{"formula": "α-Al₂O₃(0001), hydroxylated, 15.3 bridging OH groups/nm²", "case": "reaction O-H* + VO(OiPr)3 → O-VO(OiPr)2* + iPrOH (first ligand exchange), 1.37 nm² surface cell", "xc": "RPBE//r2SCAN+rVV10", "remark": "r2SCAN+rVV10 missed its lab check on barriers", "barrier height referenced to the adsorbed state [eV]": 1.32, "saddle-point energy relative to the separated reactants [eV]": 1.94, "backward barrier from the adsorbed products [eV]": 0.57, "effective energy barrier including the desorption step (largest climb from any state to any later state) [eV]": 1.94}
{"formula": "Si(111):H (1 H per top Si)", "case": "etch step (*Si)GeBr3 + HBr(g) → *SiH + GeBr4(g) (HBr breaking the last Ge-Si back bond), 1.15 nm² surface cell", "xc": "HSE06-D3(BJ)//r2SCAN+rVV10 with a ωB97M-V cluster correction", "remark": "r2SCAN+rVV10 missed its lab check on barriers", "E_act (adsorbed reactants → TS) [eV]": 2.60, "relative TS energy (separated reactants = 0) [eV]": 2.34, "backward barrier from the surface-bound products [eV]": 2.58, "overall Ea (max. rise from any state to a later one, incl. desorption) [eV]": 2.60}
{"formula": "F-terminated Si₀.₅Ge₀.₅(100)-(2×1) surface with one F per dimer atom", "case": "etch step F2(g) → F (on a further Si and a further Ge) + F (on the site's own Ge), with the surface's Si-Ge parted (the first reaction of F2 near the Ge-Ge back bond of (*Ge)GeF3; once the site has reacted with 2 F2), 1.22 nm² surface cell", "xc": "r2SCAN+rVV10", "remark": "this method missed its lab check on barriers; a lower path may exist; another bond may react more easily; one random arrangement of the alloy; the saddle may be that of another motion", "E(TS) − E(adsorbed state) [eV]": 0.02, "transition-state energy vs. reactants at infinite separation [eV]": -0.14, "reverse activation energy [eV]": 6.01, "overall activation barrier (maximum energy increase from any state to a subsequent one) [eV]": 0.02}
{"formula": "otherwise H-covered Ge(001)-2×1", "case": "reaction PHC(CH3)3* → PH2* + CH2C(CH3)2(g) (β-hydride elimination; the group's β H atom goes to the P atom that bore the alkyl) at the two atoms of one dimer (Ge-PHC(CH3)3 and Ge-H), 2.56 nm² cell", "xc": "HSE06-D3(BJ)//r2SCAN+rVV10", "remark": "not checked against measurements; a lower path may exist; its electronic state is in doubt", "Ea [eV]": 2.76, "backward barrier from the adsorbed products [eV]": 1.71}
{"formula": "α-cristobalite SiO₂(101) at a hydroxyl coverage of 4.9 nm⁻² (one OH per silanol Si)", "case": "reaction O-H* + SiCl4 + NH3 → O-SiCl3* + NH3·HCl (first ligand exchange), 1.63 nm² supercell", "xc": "HSE06-D3(BJ)//r2SCAN+rVV10 with a ωB97M-V cluster correction", "remark": "r2SCAN+rVV10 missed its lab check on barriers", "E_act (adsorbed reactants → TS) [eV]": 0.38, "relative energy of the TS (separated reactants = 0) [eV]": -0.80, "backward activation energy from the adsorbed product complex [eV]": 1.42}
{"formula": "β-Si₃N₄(0001) surface with 6.0 NH₂/nm² and 6.0 NH/nm²", "case": "reaction N-SiHCl2* + N → N-SiCl2* + NH (hydrogen abstraction by a radical; following N-H* + SiHCl3 → N-SiHCl2* + HCl; the grafted Si is bonded to one NH of the surface), 1.50 nm² supercell", "xc": "rev-vdW-DF2//r2SCAN+rVV10", "remark": "not checked against measurements", "E_act (adsorbed reactants → TS) [eV]": 0.26, "relative energy of the TS (separated reactants = 0) [eV]": 0.13, "backward activation energy from the adsorbed product complex [eV]": 0.18, "overall Ea (max. rise from any state to a later state, incl. desorption) [eV]": 0.31}
{"formula": "diamond(110) covered with H", "case": "reaction H(g) + H* → H2(g) (abstraction by a radical) at a surface C atom, 1.07 nm² surface cell", "xc": "ωB97M-V//r2SCAN+rVV10 with a CCSD(T) cluster correction", "remark": "r2SCAN+rVV10 missed its lab check on barriers", "barrier height referenced to the adsorbed state [eV]": 0.19, "saddle-point energy relative to the separated reactants [eV]": 0.25, "backward barrier from the adsorbed products [eV]": 0.58, "effective energy barrier including the desorption step (largest climb from any state to any later state) [eV]": 0.25}
{"formula": "otherwise H-saturated 4H-SiC(0001)", "case": "reaction H(g) + Cl* → HCl(g) (abstraction by a radical) at a surface Si atom, H on an adjacent Si, 0.98 nm² surface cell", "xc": "RPBE//r2SCAN+rVV10", "remark": "r2SCAN+rVV10 missed its lab check on barriers", "barrier height referenced to the adsorbed state [eV]": 0.38, "saddle-point energy relative to the separated reactants [eV]": 0.41, "backward barrier from the adsorbed products [eV]": 0.58}
{"formula": "TiN(111), with a full layer of NH in the places of the next N", "case": "reaction N-H* + AlCl3 → N-AlCl2* + HCl (first ligand exchange), 0.93 nm² cell", "xc": "RPBE//r2SCAN+rVV10", "remark": "r2SCAN+rVV10 missed its lab check on barriers", "barrier height referenced to the adsorbed state [eV]": 0.98, "saddle-point energy relative to the separated reactants [eV]": 0.19, "backward barrier from the adsorbed products [eV]": 0.42, "effective energy barrier including the desorption step (largest climb from any state to any later state) [eV]": 0.98}
{"formula": "GeSe in non-crystalline form", "case": "reaction Ge-Ge + H2S → Ge-SH + H-Ge of one molecule with one Ge-Ge bond, averaged over 3 representative bonds", "xc": "r2SCAN on r2SCAN+rVV10 geometries", "remark": "barely checked against measurements; a learned potential made the glass; probably about 0.2 eV too low, to judge by coupled cluster on molecules; many such bonds gave no path; at some sites the attacked bond doesn't fully break; at some sites it includes the molecule's move from another atom, where it may react more easily", "ETS − E(lowest state of the molecule beside the bond) [eV]": 0.71}
{"formula": "clean GaAs(001)-β2(2×4)", "case": "reaction Sb(CH3)3(g) → Sb(CH3)2* + CH3* (dissociative adsorption; Sb(CH3)2 goes to the As atom and CH3 to the Ga atom) at a threefold atom at the trench's edge and the dimer atom that it bears (bare Ga and bare As), 2.55 nm² surface cell", "xc": "HSE06-D3(BJ)//r2SCAN+rVV10", "remark": "r2SCAN+rVV10 missed its lab check on barriers; a higher saddle may lie on the way; a lower path may exist", "barrier height referenced to the adsorbed state [eV]": 1.94, "saddle-point energy relative to the separated reactants [eV]": 0.40, "reverse activation energy [eV]": 2.09}
{"formula": "amorphous La2Si2O7", "case": "reaction La-O + NH3 → La-NH2 + H-O of one molecule with one La-O bond, at the bond with the lowest transition state found", "xc": "r2SCAN+rVV10", "remark": "barely checked against measurements; a learned potential made the glass; probably about 0.2 eV too low, to judge by coupled cluster on molecules; the search is unsure in glasses with a metal; the attacked bond doesn't fully break", "ETS − E(lowest state of the molecule beside the bond) [eV]": 1.05}
{"formula": "hydroxylated monoclinic HfO₂(1̄11), with 2.3 terminal OH and 2.3 bridging OH per nm²", "case": "reaction O-AlMe2* + H2O → O-AlMe(OH)* + CH4 (co-reactant's ligand exchange; following O-H* + AlMe3 → O-AlMe2* + CH4; the grafted Al is bonded to one O and one OH of the surface), 1.31 nm² supercell", "xc": "RPBE//r2SCAN+rVV10", "remark": "r2SCAN+rVV10 missed its lab check on barriers; a higher saddle may lie on the way; the barrier may be largely the molecule's release from another site", "E_act (adsorbed reactants → TS) [eV]": 0.85, "relative energy of the TS (separated reactants = 0) [eV]": 0.15, "backward activation energy from the adsorbed product complex [eV]": 2.14}